First-principles data

ωB97X-D3(BJ) run on transition state of the gas-phase oxidative addition Rh(acac)(cod) + HI → RhH(acac)(cod)I, singlet path; acac: acetylacetonate, cod: 1,5-cyclooctadiene finished: abs(ν_imag) = 116 1/cm, Hirshfeld partial charge summed over the first reactant's atoms = 0.17 e
r2SCAN+rVV10 run on one Pd atom on a substrate-free InSe single layer with an isolated Se vacancy in the uppermost Se plane, adsorbed from above, 63-atom sheet supercell finished: HOMO energy referenced to vacuum at the atom-bearing face = -6.07 eV, energy of the lowest unoccupied state referenced to the atom-side vacuum level = -3.96 eV
RPBE//r2SCAN+rVV10 run on H-covered Si(001)-2×1, with its top three layers of Ge, reaction H* + H* → H2(g) (recombinative desorption) at the two atoms of one dimer (Ge-H and Ge-H), 2.36 nm² cell (remark: not checked against measurements; other bonds change too; the surface rearranged as it relaxed) finished: energy of reaction to the separated products = 0.82 eV, energy of reaction to the adsorbed products (desorption not included) = 0.85 eV, E_des of the gaseous product = -0.02 eV
r²SCAN run on In-Ga-Zn oxide (amorphous, 5:1:6 metal atomic ratio), In atom (with a share of the trapped electrons; neighbours O at 2.08, 2.24 and 2.26 Å; nearest metal In at 2.93 Å; 1.35 Å from the defect) at an O vacancy (charge 0; the missing O was bonded to 3 In; nearest metals In at 1.3 Å, In at 2.2 Å, In at 3.0 Å, Zn at 3.3 Å and In at 3.3 Å) (remark: a learned potential made the glass; includes a lasting rearrangement of the glass) finished: sphere-projected s population difference for the same atom (defective minus defect-free) = 0.24
HSE06 + Boltzmann transport with a constant mean free path run on Al₂CNb₃ [P4₁32, no. 213], after r2SCAN structural relaxation (remark: the same calculation in r2SCAN missed its lab check) finished: ordinary low-field Hall coefficient R_H at 295 K (negative for electrons) = -14.5 ×10⁻¹⁰ m³/C
r2SCAN+rVV10 run on Al4/Co(0001), most favorable adsorption geometry found, cluster unreacted with the surface (remark: this method missed its lab check; a larger cell may hold a lower, longer shape) finished: E_b/n relative to isolated adatoms (positive = attractive) = 0.17 eV, dissociation energy for loss of one atom as an isolated adatom = 0.14 eV, energy per atom relative to the bulk metal = -0.35 eV, E_b = (E_slab + n E_atom − E_cluster/slab)/n = 4.09 eV, ΔE of fission into supported clusters of size 2 and 2 = 0.63 eV
HSE06 on r2SCAN+rVV10 geometries run on 3-layer stack of WSi2N4 in AbBcBbA BcCaCcB AbBcBbA stacking, stacking sequence read from the bottom up, capital letters denote anions (remark: not checked against measurements) finished: layer-projected weight of the conduction band minimum (CBM) on layer 2 from the bottom = 100 %, layer-projected weight of the conduction band minimum (CBM) on layer 3 from the bottom = 0.00 %
r2SCAN on HSE06 geometries run on α-quartz silica, Ir_Si defect, charge 0, spin 3/2, about C1 symmetry, nucleus: O with 2 Si at 1.60 to 1.61 Å, 4.1 Å from the atom with the most spin finished: ¹⁷O C_Q = -4.98 MHz, spin-up minus spin-down electron count in the atom's Voronoi cell = 0.014 electrons